Calculated properties

TASK predicts that ordered AgSn₀.₅Si₀.₅Te₂ [P1] (uniaxially strained by +4.5% along [010]) has a computed band-gap energy of 0.67 eV.

GAM predicts that CaPdGa [P2₁/c] has a density of electronic states g(E) within roughly 0.4 eV on either side of the Fermi level of 0.443 states/eV per atom.